With DFT (PBEsol), we obtain for a neutral Cu-on-Ag antisite in AgCu5 (P4/mmm) (54-atom cell) a density of states within about 0.4 eV of the Fermi level of 0.295 states/eV per atom.
With HSE06 hybrid DFT, we obtain for the (110) surface of Ta3In (P4/mmm) (7.2 Å film) a calculated band gap of 0.00 eV.
Calculations on the (010) face of BaScCuSe3 (P2_1/m) (4.0 Å thick film) with HSEsol yield a calculated band gap of 3.07 eV.
Calculations on As substituting for Co in B2 CoAl (Pm-3m) (1 in 16) with PBEsol+DMFT yield a largest lasting moment of a d shell in the paramagnet of 0.214 μB and a largest instantaneous moment of a d shell of 1.339 μB.